First-principles data

formula, space group, case, functional, remark, result
cubic RuSi (ruthenium monosilicide), No. 221, "Co(Ru), rich limits set by the pure elements or spontaneous vacancies, ignoring other compounds", r2SCAN meta-GGA, not checked against measurements; a structure wasn't relaxed in its final electronic state, dissolution energy of Co from bulk Co (Ru-rich) 0.10 eV; dissolution energy of Co from bulk Co (Si-rich) -0.17 eV
hexagonal NbB2 (niobium diboride), No. 191, Re(i), optB86b-vdW on r2SCAN geometries, not checked against measurements; it pushes an atom of B off its site, Re defect formation energy (reference: elemental bulk Re) 8.56 eV
NbN, P-6m2, "Li on Nb's site, rich limits set by the pure elements or spontaneous vacancies, ignoring other compounds", RPBE on r2SCAN geometries, not checked against measurements, dissolution energy of Li from bulk Li (Nb-rich) 1.98 eV; dissolution energy of Li from bulk Li (N-rich) 0.07 eV
orthorhombic RhSi (rhodium silicide), No. 62, Ge(Si), r2SCAN meta-GGA, not checked against measurements, heat of solution of germanium (references: bulk Ge and bulk Si) 0.65 eV